We ran PBEsol on a neutral Zn-site vacancy in orthorhombic ZnSiAs2 (space group I212121) (-1% biaxial epitaxial strain on (100) (ordered-phase indexing), 32-atom simulation cell) and found that its mean radial displacement of the defect's first coordination shell (positive outward) is -0.260 Å and its largest atomic shift in the host crystal is 0.275 Å.
When a hexagonal Na3Cl2Br(11-20) slab (space group P-6m2) (thickness t = 8.0 Å) is calculated with PBE+D3(BJ), the calculated direct gap E_g,dir is 4.238 eV.
When a sheet of ZrSnS4 (space group C2/m) (1 layer) is calculated with LDA, the CBM depth below vacuum is 6.60 eV.
When Bi substituting for S in LiAuS (space group Fddd) (1 in 8) is calculated with PBE (remark: doubtful), the total magnetic moment per cell is 0.111 Bohr magnetons and the maximum local spin moment is 0.034 Bohr magnetons.
We ran HSE06 on the (11-20) surface of B2NP (space group R3m) (5.8 Å film) and found that its CBM depth below vacuum is 3.85 eV.
We ran r2SCAN on a monoclinic B3Al2As5(100) slab (space group C2) (thickness t = 4.1 Å) and found that its E_vac − E_VBM is 4.73 eV.
We ran PBEsol on Ge18SnC5 (space group P31m) and found that its E_f is 0.48 eV/atom.
When monoclinic Ge3Sn2SiN8 (space group Pm) is calculated with HSE06@PBE, the calculated band gap E_g is 2.56 eV.
We ran LDA on a trigonal VSiC2(11-20) slab (space group P3m1) (thickness t = 6.3 Å) (remark: doubtful: it includes the strain energy of another functional's geometry) and found that its E_surf is 2.58 J/m2.
When HfSn2SiO8 (space group P-1) is calculated with PBEsol (remark: doubtful: it includes the strain energy of another functional's geometry), the Sn3SiO8–Hf3SiO8 mixing energy (R-3 endmembers as reference) is -3.021 meV/atom.
When trigonal Mg2CdZnO4 (space group P3m1) is calculated with MACE-MPA-0+D3(BJ) (machine-learned potential), the polycrystalline shear modulus in the Voigt-Reuss-Hill approximation is 33.85 GPa, the modulus of elasticity (Hill average) is 92.43 GPa, the C11 is 160.2 GPa, the C12 is 90.56 GPa, the C13 is 86.20 GPa and the C33 is 185.7 GPa.
When InAlN2 (space group I-42d) is calculated with PET-OMAD-S (machine-learned potential), the mean atomic volume is 12.7 Å^3/atom.
We ran MACE-MPA-0 (machine-learned potential) on orthorhombic Zn2SiO4 (space group Pbam) and found that its lowest optical-branch frequency at the BZ center (negative for an imaginary mode) is 54.63 cm⁻¹.
When Ge substituting for Ga in In2GaAlSb4 (space group P1) (1 in 4) is calculated with PET-MAD-S 1.6+D3(BJ) (machine-learned potential), the ΔE_sub is 0.81 eV.
We ran PBE on orthorhombic MoCr2Ge6 (space group C222) and found that its a is 4.764 Å, its lattice constant b is 8.220 Å and its c-axis length is 6.682 Å.
We ran PBE0@PBE on a monoclinic In3Al2GaP3As3(010) slab (space group Cm) (thickness t = 12.3 Å) and found that its calculated direct gap E_g,dir is 2.681 eV.